Calculated properties

formula; symmetry; theory; remark; heat of formation [eV per atom]
Mo2RuCu; P4mm; LDA; doubtful: it includes the strain energy of another functional's geometry; 0.26